Simulation summary

formula, symmetry, case, functional, remark, result
Na6PBi, P-6m2, (0001) in-plane biaxial strain of +0.75%, PET-OMAD-S (machine-learned potential), -, "energy relative to the unstrained cell 0.527 meV/atom; mean in-plane stress, positive in tension 0.412 GPa"
Mo4S5Se3, P3m1, "biaxially strained by +2% in the (0001) plane, cell otherwise fixed", PBE+D3(BJ), -, "energy relative to the unstrained cell 11.44 meV/atom; mean in-plane stress, positive in tension 4.845 GPa"
Ga8Se5S3, P3m1, (0001) in-plane biaxial strain of -0.5%, r2SCAN+D3(BJ), -, "energy relative to the unstrained cell 0.489 meV/atom; mean in-plane stress, positive in tension -0.679 GPa"
Ni2Al, P-3m1, "+4.5% uniaxial strain along [11-20], other dimensions held", SevenNet-0 (machine-learned potential), -, "energy relative to the unstrained cell 16.78 meV/atom; uniaxial stress, positive in tension 9.935 GPa"
Si2CGe, Cm, +2.4% biaxial strain in the (010) plane, DFT-PBEsol, doubtful, "energy relative to the unstrained cell 8.763 meV/atom; mean in-plane stress, positive in tension 4.418 GPa"
Al3B5N8, Cm, uniaxial [100] strain of +1%, PET-OMat-S (machine-learned potential), -, "energy relative to the unstrained cell 1.098 meV/atom; uniaxial stress, positive in tension 4.719 GPa"
BaCa2F6, P-3m1, -0.8% biaxial strain in the (0001) plane, PET-OMAD-S+D3(BJ) (machine-learned potential), -, "energy relative to the unstrained cell 0.642 meV/atom; mean in-plane stress, positive in tension -0.873 GPa"
lithium silver chloride (LiAg3Cl4), P-43m, (001) in-plane biaxial strain of -1%, DFT-PBE, -, "energy relative to the unstrained cell 0.244 meV/atom; mean in-plane stress, positive in tension -0.136 GPa"
zirconium aluminum antimonide (Zr6AlSb), C2/m, (001) in-plane biaxial strain of -1%, SevenNet-l3i5 (machine-learned potential), -, "energy relative to the unstrained cell 1.098 meV/atom; mean in-plane stress, positive in tension -0.791 GPa"
wurtzite cadmium monosulfide, -, (0001) in-plane biaxial strain of +0.75%, DFT-PBE, -, "energy relative to the unstrained cell 0.816 meV/atom; mean in-plane stress, positive in tension 0.710 GPa"
InAs (indium monoarsenide), -, (001) in-plane biaxial strain of -0.8%, PET-OMAD-S+D3(BJ) (machine-learned potential), -, "energy relative to the unstrained cell 0.811 meV/atom; mean in-plane stress, positive in tension -0.578 GPa"
Ba2TiSnO6, Fm-3m, "+2.4% biaxial strain in the (001) plane, other dimensions held", PET-OMat-S (machine-learned potential), -, "energy relative to the unstrained cell 15.80 meV/atom; mean in-plane stress, positive in tension 7.140 GPa"
anatase TiO2, I41/amd, "-2.25% uniaxial strain along [001], other dimensions held", GFN1-xTB (tight binding), -, "energy relative to the unstrained cell 2.008 meV/atom; uniaxial stress, positive in tension -2.874 GPa"
RuNiGe2, P4/mmm, +3.6% shear strain between [110] and [001], PET-OMat-S (machine-learned potential), -, energy relative to the unstrained cell 1.527 meV/atom; shear stress 0.993 GPa
Ta-Mo-Co compound Ta2MoCo9, R3m, "biaxially strained by +1.6% in the (0001) plane, cell otherwise fixed", EAM (force field), -, "energy relative to the unstrained cell 8.652 meV/atom; mean in-plane stress, positive in tension 6.821 GPa"
ScBiSb2Se2Te4, -, "atomically thin sheet, uniaxial Δa/a_0 = +1.5%, with a the shortest lattice vector", PET-MAD-S 1.6+D3(BJ) (machine-learned potential), -, "energy relative to the unstrained cell 1.175 meV/atom; uniaxial stress, positive in tension 0.807 N/m"
magnesium zinc oxide (MgZnO2), Cm, "biaxially strained by +2% in the (100) plane, cell otherwise fixed", PET-MAD-S 1.6 (machine-learned potential), -, "energy relative to the unstrained cell 8.717 meV/atom; mean in-plane stress, positive in tension 5.702 GPa"
titanium niobium carbide (TiNbC2), P4/mmm, (001) in-plane biaxial strain of +1.5%, SevenNet-l3i5 (machine-learned potential), -, "energy relative to the unstrained cell 10.19 meV/atom; mean in-plane stress, positive in tension 9.689 GPa"
monoclinic BaBiO3, C2/m, -1% uniaxial strain along [010], DFT-r2SCAN, -, "energy relative to the unstrained cell 0.773 meV/atom; uniaxial stress, positive in tension -1.487 GPa"
rutile germanium(IV) oxide, -, (001) in-plane biaxial strain of +1%, PBEsol+D3(BJ), -, "energy relative to the unstrained cell 2.064 meV/atom; mean in-plane stress, positive in tension 3.797 GPa"
WSSe, P-6m2, "biaxially strained by -2.4% in the (0001) plane, cell otherwise fixed", PET-MAD-S 1.6+D3(BJ) (machine-learned potential), -, "energy relative to the unstrained cell 19.17 meV/atom; mean in-plane stress, positive in tension -6.914 GPa"
Pd6GeSi2, P-62m, "biaxially strained by +3% in the (0001) plane, cell otherwise fixed", DFT-PBEsol, doubtful, energy relative to the unstrained cell 31.19 meV/atom
tantalum vanadium phosphide (TaVP2), C2, "biaxially strained by +1% in the (001) plane, cell otherwise fixed", PET-OMAD-S (machine-learned potential), -, "energy relative to the unstrained cell 4.115 meV/atom; mean in-plane stress, positive in tension 4.497 GPa"
magnesium mercury sulfide (MgHgS2), P-4m2, (001) in-plane biaxial strain of -3.6%, DFT-PBEsol, -, "energy relative to the unstrained cell 9.759 meV/atom; mean in-plane stress, positive in tension -1.840 GPa"
SnGe3S4, C2/m, (001) in-plane biaxial strain of -3%, DFT-r2SCAN, -, "energy relative to the unstrained cell 14.82 meV/atom; mean in-plane stress, positive in tension -3.293 GPa"
MoCSi, I4mm, (001) in-plane biaxial strain of -0.8%, PET-OMat-S (machine-learned potential), -, "energy relative to the unstrained cell 1.340 meV/atom; mean in-plane stress, positive in tension -1.220 GPa"
tungsten hafnium telluride (WHfTe4), -, "atomically thin sheet, under an in-plane biaxial strain of +1%", MACE-MPA-0 (machine-learned potential), -, "energy relative to the unstrained cell 1.546 meV/atom; mean in-plane stress, positive in tension 0.628 N/m"
"linnaeite (cobalt(II,III) sulfide)", -, uniaxial [001] strain of +1.5%, MACE-MPA-0 (machine-learned potential), -, "energy relative to the unstrained cell 1.572 meV/atom; uniaxial stress, positive in tension 2.352 GPa"
tin germanide (SnGe3), Cm, +1.5% [001]/[100] shear strain, SevenNet-l3i5 (machine-learned potential), -, energy relative to the unstrained cell 0.347 meV/atom; shear stress 0.278 GPa
Cd2Sn4S3Se3, P2/m, (100) in-plane biaxial strain of +2%, DFT-PBEsol, -, "energy relative to the unstrained cell 4.885 meV/atom; mean in-plane stress, positive in tension 1.689 GPa"
hexagonal-diamond germanium, -, (0001) in-plane biaxial strain of -2%, PBE+rVV10L, -, "energy relative to the unstrained cell 9.907 meV/atom; mean in-plane stress, positive in tension -3.409 GPa"
WSeTe, -, "sheet, +2.25% uniaxial strain along a shortest lattice vector", CHGNet 0.3.0 (machine-learned potential), -, "energy relative to the unstrained cell 2.763 meV/atom; uniaxial stress, positive in tension 1.047 N/m"